Relaxed structures from a DFT study of these cases:
- an O vacancy with 2 N in place of 2 O beside it near the interface of amorphous Al2O3 on β-Ga2O3(-201)
- an O vacancy near the interface of amorphous Al2O3 on β-Ga2O3(-201)

They can include metastable forms and reference structures, such as a clean host or a free molecule. Learned potentials proposed many of the starting structures, and made any amorphous part.

A periodic cell (Al48Ga60N2O159, charge +4), relaxed in r2SCAN:
269
Lattice="10.5862 0 0 0.3246 10.5813 0 0 0 25.3893" pbc="T T T"
Al 0.462 9.918 0.032
Ga 5.967 8.665 0.135
Ga 3.677 6.648 0.211
Ga 7.835 0.129 0.433
Ga 9.88 2.243 0.352
Ga 1.691 4.219 0.449
O 3.379 4.847 0.814
O 5.447 6.934 0.79
O 7.604 9.061 1.041
O 0.984 2.657 1.092
O 0.398 5.5 1.079
O 4.765 9.943 1.099
O 9.592 0.455 1.183
O 3.882 1.9 1.235
O 6.209 4.002 1.151
O 8.39 6.124 1.171
O 6.657 1.419 1.263
O 2.615 7.681 1.286
O 10.49 8.482 1.316
O 1.85 10.418 1.315
O 8.825 3.373 1.419
Ga 6.468 5.874 2.016
Ga 4.345 3.755 2.075
Ga 2.082 1.591 2.229
Ga 1.045 7.171 2.237
Ga 8.697 8.011 2.19
Ga 3.216 9.265 2.161
Ga 5.08 0.785 2.41
Ga 7.279 2.889 2.475
Ga 9.392 4.935 2.48
Ga 10.85 10.101 2.633
O 4.949 5.299 3.126
O 2.775 3.2 3.166
O 7.131 7.349 3.171
O 3.33 0.378 3.294
O 5.514 2.517 3.328
O 9.904 6.707 3.267
O 7.673 4.624 3.361
O 2.073 6.037 3.447
O 4.29 8.194 3.436
O 1.505 8.826 3.413
O 0.639 1.06 3.504
O 9.271 9.432 3.478
O 6.455 10.259 3.531
O 8.323 1.768 3.623
O 10.522 3.929 3.594
Ga 3.795 6.492 3.938
Ga 5.997 8.531 4.007
Ga 7.804 0.096 4.149
Ga 10.018 2.255 4.141
Ga 1.668 4.353 4.055
Ga 3.213 0.53 5.134
Ga 9.775 6.885 5.123
Ga 5.391 2.652 5.169
Ga 7.578 4.759 5.199
Ga 1.42 8.957 5.24
O 4.9 0.977 5.752
O 7.071 3.087 5.793
O 9.266 5.224 5.758
O 0.845 7.311 5.793
O 3.09 9.46 5.797
O 4.25 3.844 5.946
O 1.506 4.501 5.933
O 6.431 5.958 5.947
O 3.686 6.619 5.868
O 5.897 8.719 5.918
O 7.707 0.254 6.013
O 2.085 1.719 5.964
O 9.882 2.381 6.006
O 8.643 8.05 6
O 10.834 10.155 6.023
Ga 2.695 3.265 6.94
Ga 4.873 5.387 6.92
Ga 1.929 6.238 6.935
Ga 7.077 7.462 6.94
Ga 4.131 8.349 6.93
Ga 6.277 10.486 6.944
Ga 0.537 1.145 6.966
Ga 8.127 2.028 6.998
Ga 10.309 4.153 6.969
Ga 9.27 9.593 6.971
O 9.327 0.773 8.029
O 0.943 2.917 7.979
O 8.767 3.561 8.041
O 3.135 5.037 7.974
O 0.379 5.667 8.026
O 5.304 7.136 7.979
O 2.553 7.784 7.976
O 7.487 9.248 8.024
O 6.585 1.408 8.08
O 4.798 9.879 8.054
O 1.554 0.083 8.246
O 3.724 2.21 8.209
O 5.915 4.358 8.236
O 8.089 6.447 8.27
O 10.206 8.61 8.371
Ga 3.267 0.507 8.703
Ga 5.418 2.672 8.704
Ga 1.393 8.964 8.744
Ga 7.615 4.757 8.821
Ga 9.805 6.855 8.777
Ga 9.216 1.108 9.815
Ga 0.845 3.098 9.813
Ga 3.006 5.183 9.817
Ga 5.16 7.273 9.819
Ga 7.361 9.265 9.811
O 0.344 1.407 10.373
O 2.538 3.502 10.393
O 4.679 5.621 10.453
O 6.844 7.689 10.478
O 3.224 0.62 10.6
O 8.127 2.303 10.614
O 5.338 2.729 10.603
O 1.849 6.374 10.628
O 4.03 8.484 10.627
O 1.247 9.097 10.626
O 10.291 4.263 10.669
O 7.508 4.927 10.705
O 9.692 7.037 10.678
O 8.772 10.14 10.72
Ga 1.374 0.297 11.506
N 7.434 10.453 11.503
Ga 6.6 1.754 11.631
Ga 3.587 2.43 11.584
Ga 2.482 7.851 11.643
Ga 8.802 3.688 11.749
Ga 5.746 4.598 11.678
Ga 0.325 5.786 11.671
Ga 7.94 6.61 11.719
Ga 10.18 8.656 11.767
Ga 4.484 9.957 11.795
O 10.729 10.283 12.535
O 4.836 1.076 12.618
O 2.054 1.819 12.585
O 4.219 3.934 12.646
O 7.013 3.292 12.733
O 6.383 6.068 12.741
O 8.593 8.153 12.701
O 2.819 9.611 12.665
O 1.414 4.763 12.83
O 9.181 5.395 12.785
O 0.739 7.525 12.835
O 5.654 8.909 12.817
O 9.871 2.507 12.893
O 3.507 6.866 12.938
Ga 7.377 9.385 13.255
Ga 0.964 3.115 13.351
Ga 3.086 5.163 13.465
Ga 5.199 7.262 13.477
Ga 10.131 0.906 13.805
Al 2.733 9.748 14.431
Al 4.623 1.205 14.459
Al 6.918 3.405 14.55
Al 9.164 5.489 14.612
Al 0.572 7.628 14.669
O 1.197 0.388 14.907
N 6.328 1.707 14.877
O 4.377 10.163 14.901
O 8.577 3.882 15.071
O 0.205 5.956 15.127
O 7.271 9.509 15.118
O 9.071 0.898 15.239
O 0.726 2.943 15.188
O 5.674 4.541 15.204
O 2.137 8.295 15.205
O 3.494 2.322 15.293
O 2.913 5.059 15.263
O 8.007 6.651 15.313
O 5.331 7.372 15.308
O 9.972 8.728 15.467
Al 6.417 6.065 15.944
Al 1.84 1.761 15.985
Al 7.294 0.621 16.058
Al 4.07 3.882 16.09
Al 5.54 9.049 16.121
Al 9.62 2.789 16.249
Al 8.441 8.164 16.397
Al 10.307 10.292 16.414
Al 1.369 5.146 16.453
O 5.636 0.124 16.998
O 7.925 2.28 17.008
Al 2.336 8.317 17.024
O 0.088 1.381 17.116
O 10.478 4.171 17.199
O 3.953 9.053 17.239
O 1.489 6.779 17.335
O 6.75 8.092 17.298
O 8.661 10.199 17.277
O 2.632 4.125 17.402
O 6.913 5.24 17.412
O 2.602 1.024 17.472
O 1.04 9.509 17.456
O 5.076 3.484 17.651
O 9.299 7.141 17.709
Al 4.091 0.135 17.891
Al 6.942 3.393 18.09
Al 1.102 0.484 18.292
Al 8.206 5.894 18.395
Al 3.785 4.085 18.716
Al 0.321 7.353 18.709
Al 7.728 0.484 18.856
Al 10.212 4.07 18.938
O 8.454 4.197 18.979
Al 6.604 8.229 19.103
O 6.605 1.878 19.153
O 4.351 0.415 19.634
O 4.139 5.535 19.641
O 10.682 5.715 19.573
O 2.073 7.892 19.585
O 7.469 6.778 19.727
O 4.899 8.31 19.683
O 7.515 9.59 19.726
O 0.467 2.828 19.847
O 9.129 0.667 19.883
O 10.268 8.576 19.91
O 1.137 0.155 19.952
O 3.461 2.898 19.984
Al 3.58 7.15 20.102
Al 5.179 2.041 20.275
Al 1.93 3.049 20.835
Al 4.408 9.682 20.782
Al 10.53 1.254 20.933
O 5.791 3.693 20.936
Al 1.222 9.074 20.874
Al 9.016 9.566 20.918
Al 5.006 5.277 21.328
Al 0.307 5.787 21.33
Al 7.962 6.469 21.413
O 1.647 4.634 21.677
O 2.901 9.402 21.749
O 9.22 5.213 21.839
O 4.067 6.838 21.783
O 8.633 8.01 21.939
O 10.578 10.21 21.913
O 5.375 1.446 21.962
O 1.542 1.795 21.96
O 0.884 7.322 21.977
O 6.383 6.211 22.082
O 5.536 9.286 22.068
O 9.476 2.183 22.221
O 8.128 10.549 22.305
Al 6.138 0.042 22.744
O 4.272 4.368 22.741
Al 5.59 3.104 22.755
Al 5.46 7.619 22.829
Al 8.872 3.716 22.905
Al 9.242 0.625 23.241
Al 2.64 4.733 23.18
O 7.173 3.664 23.477
Al 3.092 9.386 23.553
Al 1.73 1.694 23.694
Al 0.972 7.352 23.729
Al 8.622 8.252 23.706
O 6.904 7.948 23.99
O 3.045 0.504 24.095
O 2.054 3.381 24.156
O 2.183 6.115 24.203
O 9.863 7.006 24.236
O 4.254 8.131 24.182
O 1.512 8.935 24.251
O 0.222 1.007 24.355
O 5.261 2.378 24.403
O 9.74 4.115 24.41
O 9.399 9.704 24.403
O 6.189 10.478 24.497
O 8.255 1.65 24.674
Al 6.811 2.851 25.15
Al 4.467 0.934 25.153
Al 9.581 5.628 25.305

A periodic cell (Al48Ga60N2O159, charge +3, net moment 1 μB), relaxed in r2SCAN:
269
Lattice="10.5862 0 0 0.3246 10.5813 0 0 0 25.3893" pbc="T T T"
Al 0.477 9.931 0.037
Ga 5.982 8.685 0.135
Ga 3.695 6.663 0.22
Ga 7.848 0.144 0.436
Ga 9.896 2.263 0.357
Ga 1.708 4.241 0.435
O 3.396 4.861 0.823
O 5.46 6.952 0.801
O 1.006 2.678 1.091
O 6.226 4.012 1.148
O 0.412 5.516 1.085
O 7.616 9.08 1.053
O 4.78 9.958 1.11
O 9.606 0.475 1.19
O 3.901 1.915 1.235
O 8.398 6.134 1.18
O 6.666 1.434 1.261
O 2.63 7.695 1.295
O 10.503 8.499 1.325
O 1.866 10.436 1.322
O 8.853 3.386 1.443
Ga 6.482 5.891 2.018
Ga 4.363 3.766 2.075
Ga 2.1 1.61 2.229
Ga 1.057 7.189 2.24
Ga 8.709 8.033 2.199
Ga 3.232 9.283 2.164
Ga 5.094 0.797 2.409
Ga 7.295 2.904 2.469
Ga 9.405 4.952 2.491
Ga 10.863 10.123 2.636
O 4.966 5.31 3.13
O 2.795 3.212 3.175
O 7.146 7.367 3.179
O 3.345 0.398 3.304
O 5.533 2.53 3.333
O 9.915 6.726 3.271
O 7.685 4.64 3.369
O 2.089 6.051 3.443
O 4.305 8.214 3.443
O 1.517 8.847 3.416
O 0.653 1.085 3.507
O 9.286 9.453 3.487
O 6.471 10.28 3.541
O 8.332 1.785 3.631
O 10.537 3.95 3.606
Ga 3.811 6.509 3.928
Ga 6.014 8.551 4.014
Ga 10.027 2.276 4.143
Ga 1.686 4.368 4.052
Ga 7.818 0.114 4.167
Ga 3.231 0.549 5.144
Ga 9.78 6.912 5.128
Ga 5.417 2.663 5.173
Ga 7.588 4.783 5.204
Ga 1.418 8.983 5.241
O 4.915 0.997 5.771
O 7.089 3.112 5.808
O 9.277 5.25 5.768
O 0.868 7.319 5.768
O 3.087 9.482 5.804
O 1.523 4.513 5.931
O 6.449 5.993 5.945
O 3.701 6.636 5.859
O 5.902 8.75 5.921
O 7.722 0.283 6.029
O 2.101 1.733 5.982
O 9.892 2.415 6.009
O 4.275 3.852 5.96
O 8.639 8.076 5.982
O 10.836 10.187 6.018
Ga 2.709 3.284 6.942
Ga 4.888 5.42 6.904
Ga 1.94 6.257 6.921
Ga 4.147 8.378 6.922
Ga 0.538 1.165 6.976
Ga 8.148 2.051 7.026
Ga 10.317 4.17 6.966
Ga 7.091 7.501 6.958
Ga 9.274 9.608 6.986
Ga 6.297 10.502 6.976
O 9.362 0.823 8.043
O 0.943 2.928 7.986
O 3.145 5.052 7.961
O 0.407 5.66 8.033
O 5.329 7.173 7.967
O 2.593 7.786 7.981
O 7.506 9.268 8.039
O 6.59 1.452 8.081
O 8.773 3.591 8.066
O 4.786 9.912 8.05
O 3.723 2.248 8.247
O 5.922 4.407 8.228
O 10.3 8.53 8.219
O 1.554 0.117 8.275
O 8.097 6.46 8.286
Ga 3.272 0.534 8.734
Ga 5.429 2.721 8.674
Ga 1.416 8.975 8.718
Ga 7.615 4.782 8.836
Ga 9.823 6.852 8.78
Ga 0.786 3.135 9.803
Ga 2.979 5.248 9.787
Ga 5.218 7.372 9.799
Ga 9.276 0.98 9.879
Ga 7.543 9.366 9.873
O 2.475 3.567 10.4
O 4.646 5.728 10.412
O 9.233 9.823 10.383
O 0.385 1.461 10.505
O 6.89 7.761 10.488
O 3.249 0.696 10.636
O 5.328 2.921 10.588
O 10.225 4.297 10.642
O 1.317 9.102 10.594
O 8.143 2.193 10.727
O 1.839 6.398 10.652
O 9.666 7.003 10.67
O 4.11 8.552 10.662
O 7.435 4.889 10.756
N 6.763 10.566 11.279
Ga 1.393 0.226 11.532
Ga 3.582 2.5 11.469
Ga 2.521 7.917 11.609
Ga 6.487 1.896 11.664
Ga 8.756 3.719 11.736
Ga 5.621 4.717 11.668
Ga 0.295 5.816 11.671
Ga 7.891 6.633 11.72
Ga 10.129 8.713 11.666
Ga 4.767 10.004 11.756
N 7.265 0.047 12.431
O 4.126 4.007 12.621
O 2.813 9.64 12.629
O 10.708 10.301 12.6
O 4.789 1.334 12.662
O 8.556 8.107 12.74
O 2.239 1.809 12.85
O 1.272 4.652 12.821
O 9.095 5.397 12.797
O 6.293 6.109 12.758
O 0.66 7.548 12.788
O 9.736 2.536 12.889
O 3.395 6.857 12.937
O 7.015 3.147 13.014
O 5.543 8.882 13.074
Ga 9.052 0.84 13.162
Ga 0.851 2.96 13.349
Ga 2.915 5.16 13.436
Ga 5.046 7.219 13.573
Ga 7.295 9.135 13.558
Al 3.731 1.433 14.033
Al 2.497 9.811 14.381
Al 9.14 5.581 14.589
Al 0.464 7.704 14.597
Al 7.004 3.419 14.802
O 4.012 10.489 14.838
O 8.668 0.729 14.953
O 1.001 0.37 15.082
O 10.755 6.042 15.109
O 0.824 3.032 15.175
O 8.691 3.974 15.219
O 5.644 4.547 15.219
O 2.885 5.194 15.244
O 2.017 8.336 15.176
O 7.917 6.66 15.321
O 3.393 2.489 15.37
O 5.209 7.347 15.423
O 7.139 9.37 15.359
O 9.846 8.739 15.45
Al 1.779 1.732 16.002
Al 6.337 6.069 15.971
Al 7.114 0.503 16.137
Al 3.995 4.008 16.132
Al 10.278 10.451 16.109
O 6.971 2.332 16.229
Al 9.964 3.122 16.188
Al 5.478 8.955 16.339
Al 8.395 8.128 16.438
Al 1.443 5.37 16.466
O 5.471 0.104 16.943
O 10.437 1.577 17.047
Al 2.169 8.496 16.995
O 10.674 4.356 17.224
O 3.825 9.123 17.24
O 8.627 10.433 17.297
O 6.815 5.224 17.421
O 1.4 6.947 17.353
O 6.709 8.04 17.422
O 0.872 9.676 17.396
O 2.685 4.417 17.45
O 2.413 1.13 17.553
O 4.964 3.498 17.667
O 9.234 7.105 17.72
Al 3.94 0.227 17.864
Al 6.766 3.341 17.861
Al 0.821 0.599 18.331
Al 8.164 5.818 18.379
O 8.505 4.038 18.645
Al 3.776 4.181 18.771
Al 0.255 7.365 18.756
Al 7.785 0.461 18.942
Al 10.258 4.076 18.916
O 6.653 1.877 18.982
Al 6.62 8.186 19.212
O 4.358 0.464 19.597
O 10.617 5.71 19.598
O 2.068 7.889 19.63
O 4.192 5.6 19.686
O 4.903 8.34 19.715
O 0.508 2.81 19.792
O 7.485 6.687 19.758
O 7.552 9.562 19.768
O 1.161 0.16 19.942
O 9.196 0.681 19.88
O 10.272 8.57 19.927
O 3.479 2.943 19.984
Al 5.23 2.073 20.215
Al 3.581 7.194 20.167
Al 1.948 3.035 20.828
Al 1.237 9.096 20.841
Al 4.418 9.746 20.78
O 5.835 3.703 20.904
Al 9.071 9.538 20.949
Al 10.552 1.231 20.968
Al 5.037 5.288 21.34
Al 0.308 5.782 21.353
Al 7.983 6.446 21.458
O 1.654 4.624 21.661
O 2.921 9.419 21.748
O 9.226 5.178 21.848
O 4.076 6.844 21.836
O 5.434 1.445 21.901
O 10.607 10.198 21.937
O 1.564 1.795 21.96
O 0.895 7.293 22.009
O 8.649 7.987 21.962
O 6.393 6.222 22.106
O 5.546 9.305 22.067
O 9.506 2.178 22.241
O 8.156 10.533 22.317
Al 6.165 0.048 22.745
Al 5.613 3.096 22.728
O 4.284 4.35 22.712
Al 5.473 7.637 22.848
Al 8.892 3.69 22.927
Al 2.661 4.744 23.163
Al 9.257 0.63 23.251
O 7.185 3.671 23.468
Al 3.101 9.396 23.553
Al 1.744 1.707 23.695
Al 0.985 7.351 23.746
Al 8.629 8.26 23.722
O 6.915 7.953 24.005
O 3.057 0.515 24.096
O 2.069 3.396 24.147
O 2.201 6.11 24.217
O 4.266 8.155 24.199
O 9.872 7.013 24.257
O 1.527 8.938 24.263
O 0.242 1.014 24.367
O 5.268 2.385 24.373
O 9.755 4.117 24.429
O 9.414 9.713 24.42
O 6.201 10.483 24.497
O 8.269 1.665 24.68
Al 4.488 0.952 25.143
Al 6.803 2.859 25.132
Al 9.589 5.633 25.318

A periodic cell (Al48Ga60N2O159, charge +4, net moment 2 μB), relaxed in r2SCAN:
269
Lattice="10.5862 0 0 0.3246 10.5813 0 0 0 25.3893" pbc="T T T"
Al 0.476 9.922 0.025
Ga 5.972 8.666 0.137
Ga 3.696 6.642 0.224
Ga 9.899 2.246 0.336
Ga 7.839 0.129 0.412
Ga 1.722 4.211 0.453
O 3.401 4.842 0.837
O 5.456 6.933 0.808
O 7.63 9.053 1.028
O 1.008 2.645 1.084
O 0.42 5.48 1.092
O 4.786 9.943 1.107
O 9.604 0.456 1.168
O 3.909 1.9 1.235
O 6.229 3.998 1.151
O 8.404 6.105 1.172
O 6.674 1.421 1.252
O 2.629 7.678 1.292
O 10.502 8.481 1.317
O 1.865 10.419 1.315
O 8.849 3.369 1.421
Ga 6.484 5.868 2.012
Ga 4.369 3.744 2.079
Ga 2.1 1.585 2.226
Ga 1.057 7.169 2.233
Ga 8.712 8.013 2.19
Ga 3.231 9.265 2.156
Ga 5.094 0.779 2.403
Ga 7.298 2.883 2.463
Ga 9.405 4.929 2.488
Ga 10.86 10.103 2.622
O 4.973 5.287 3.139
O 2.794 3.187 3.175
O 7.148 7.346 3.169
O 3.343 0.376 3.299
O 5.536 2.507 3.332
O 9.917 6.702 3.263
O 7.691 4.614 3.368
O 2.086 6.032 3.444
O 4.3 8.196 3.441
O 1.513 8.826 3.408
O 0.652 1.058 3.506
O 9.286 9.436 3.479
O 6.468 10.26 3.533
O 8.332 1.769 3.628
O 10.533 3.928 3.605
Ga 3.811 6.487 3.918
Ga 1.684 4.346 4.044
Ga 6.012 8.53 3.997
Ga 10.028 2.252 4.138
Ga 7.815 0.096 4.151
Ga 3.22 0.525 5.136
Ga 9.779 6.88 5.114
Ga 5.41 2.638 5.168
Ga 7.584 4.752 5.199
Ga 1.411 8.959 5.227
O 4.902 0.975 5.773
O 7.078 3.088 5.818
O 9.268 5.227 5.775
O 0.858 7.299 5.77
O 3.074 9.463 5.809
O 1.517 4.487 5.926
O 3.696 6.611 5.855
O 5.893 8.723 5.91
O 7.712 0.259 6.018
O 2.096 1.704 5.993
O 9.884 2.392 6.007
O 4.27 3.822 5.966
O 6.441 5.954 5.952
O 8.63 8.042 5.959
O 10.833 10.164 6.017
Ga 2.703 3.257 6.941
Ga 4.88 5.389 6.907
Ga 1.938 6.229 6.902
Ga 7.083 7.467 6.932
Ga 4.139 8.346 6.902
Ga 9.269 9.575 6.948
Ga 0.527 1.144 6.976
Ga 8.138 2.024 7.017
Ga 10.312 4.14 6.955
Ga 6.284 10.476 6.961
O 9.342 0.806 8.038
O 0.933 2.906 7.982
O 3.136 5.028 7.952
O 0.41 5.622 8.038
O 5.319 7.153 7.963
O 2.587 7.756 7.985
O 7.505 9.225 7.997
O 6.587 1.411 8.094
O 8.765 3.561 8.083
O 4.781 9.88 8.054
O 10.28 8.496 8.206
O 1.534 0.096 8.287
O 3.714 2.225 8.268
O 5.904 4.378 8.254
O 8.085 6.443 8.295
Ga 3.259 0.505 8.713
Ga 5.428 2.682 8.686
Ga 1.397 8.947 8.696
Ga 7.601 4.761 8.837
Ga 9.823 6.811 8.768
Ga 0.747 3.146 9.788
Ga 2.939 5.249 9.764
Ga 5.163 7.394 9.781
Ga 7.631 9.222 9.8
Ga 9.216 1.002 9.863
O 9.254 9.811 10.343
O 2.436 3.575 10.395
O 4.597 5.747 10.406
O 0.327 1.479 10.498
O 6.846 7.74 10.486
O 3.182 0.69 10.637
O 5.306 2.879 10.613
O 10.188 4.3 10.646
O 1.791 6.39 10.633
O 1.288 9.089 10.581
O 9.633 7.004 10.666
O 4.048 8.558 10.665
O 8.086 2.176 10.788
O 7.401 4.877 10.773
N 6.976 10.531 11.288
Ga 1.33 0.223 11.472
Ga 3.541 2.513 11.453
Ga 5.583 4.76 11.649
Ga 2.456 7.882 11.607
Ga 0.263 5.811 11.678
Ga 7.867 6.628 11.727
Ga 10.115 8.708 11.653
Ga 6.437 1.952 11.798
Ga 8.736 3.725 11.755
Ga 4.513 9.998 11.842
N 7.307 0.122 12.387
O 4.779 1.25 12.638
O 4.131 3.999 12.623
O 2.748 9.649 12.633
O 10.7 10.304 12.58
O 8.526 8.147 12.706
O 1.287 4.683 12.812
O 9.078 5.423 12.806
O 6.269 6.132 12.758
O 0.649 7.562 12.784
O 2.264 1.841 12.86
O 9.765 2.572 12.9
O 3.392 6.878 12.934
O 5.576 8.917 12.958
O 7.018 3.161 13.094
Ga 9.156 0.88 13.24
Ga 0.885 3 13.37
Ga 2.929 5.176 13.449
Ga 5.043 7.274 13.563
Ga 7.303 9.163 13.561
Al 3.727 1.447 14.052
Al 2.477 9.837 14.401
Al 9.123 5.639 14.607
Al 0.456 7.729 14.607
O 4.038 10.457 14.78
Al 7.004 3.472 14.867
O 8.649 0.757 14.961
O 0.992 0.411 15.06
O 10.75 6.07 15.11
O 0.841 3.094 15.185
O 8.687 4.035 15.238
O 1.995 8.371 15.195
O 5.638 4.595 15.251
O 2.894 5.203 15.25
O 7.902 6.732 15.324
O 7.072 9.466 15.322
O 3.398 2.48 15.404
O 5.206 7.417 15.406
O 9.822 8.778 15.414
Al 6.328 6.136 15.995
Al 1.712 1.759 16.067
Al 10.264 10.482 16.101
Al 7.062 0.547 16.167
Al 9.965 3.187 16.186
Al 4.007 4.013 16.155
O 6.999 2.37 16.272
Al 5.426 9.034 16.336
Al 1.464 5.396 16.48
Al 8.395 8.212 16.472
O 5.412 0.173 16.949
O 10.411 1.619 16.97
Al 2.131 8.555 17.03
O 10.692 4.393 17.24
O 3.788 9.176 17.247
O 8.6 10.385 17.261
O 6.822 5.275 17.435
O 1.395 6.979 17.355
O 6.703 8.121 17.418
O 0.804 9.713 17.409
O 2.718 4.451 17.463
O 2.326 1.155 17.601
O 4.998 3.496 17.697
O 9.234 7.155 17.727
Al 3.867 0.286 17.899
Al 6.804 3.369 17.91
Al 0.588 0.632 18.441
Al 8.176 5.862 18.388
O 8.518 4.083 18.658
Al 3.805 4.193 18.786
Al 0.26 7.376 18.762
Al 7.926 0.494 18.929
Al 10.278 4.102 18.932
O 6.745 1.873 19.013
Al 6.661 8.257 19.219
O 9.529 0.887 19.473
O 4.388 0.492 19.61
O 10.619 5.741 19.61
O 2.095 7.902 19.625
O 4.228 5.62 19.682
O 4.939 8.38 19.715
O 0.581 2.879 19.805
O 7.511 6.742 19.772
O 7.693 9.601 19.781
O 10.292 8.579 19.948
O 1.268 0.151 19.961
O 3.527 2.964 20.007
Al 5.278 2.077 20.216
Al 3.619 7.216 20.155
Al 2.001 3.064 20.846
Al 1.287 9.119 20.821
Al 4.424 9.775 20.791
O 5.875 3.714 20.902
Al 0.039 1.257 20.954
Al 9.074 9.372 21.055
Al 5.046 5.29 21.338
Al 0.328 5.783 21.364
Al 7.982 6.396 21.466
O 1.682 4.644 21.682
O 9.243 5.152 21.842
O 4.094 6.856 21.829
O 2.941 9.418 21.771
O 5.467 1.453 21.906
O 10.573 10.225 21.861
O 1.582 1.817 21.969
O 0.896 7.296 22.023
O 8.66 7.913 22.031
O 6.398 6.208 22.116
O 5.572 9.307 22.06
O 9.495 2.159 22.18
O 8.169 10.52 22.271
Al 6.185 0.049 22.743
Al 5.634 3.103 22.729
O 4.299 4.347 22.707
Al 5.479 7.637 22.845
Al 8.906 3.666 22.91
Al 9.258 0.624 23.223
Al 2.683 4.744 23.181
O 7.206 3.671 23.471
Al 3.113 9.393 23.569
Al 1.761 1.707 23.704
Al 1.001 7.34 23.758
Al 8.631 8.196 23.8
O 6.91 7.93 24.018
O 3.071 0.514 24.102
O 2.09 3.393 24.159
O 2.233 6.115 24.227
O 4.283 8.159 24.205
O 0.244 1.003 24.337
O 9.895 6.973 24.285
O 1.531 8.936 24.26
O 5.281 2.388 24.373
O 9.778 4.071 24.417
O 9.423 9.69 24.387
O 6.228 10.482 24.496
O 8.273 1.644 24.65
Al 4.507 0.953 25.138
Al 6.818 2.855 25.131
Al 9.602 5.579 25.323
